formula  symmetry  method  average volume per atom [Å^3/atom]
Ti2Cu3Si  P63/mmc  r2SCAN meta-GGA  13.3
Ba8Sb3AsH4  I4mm  r2SCAN meta-GGA  31.4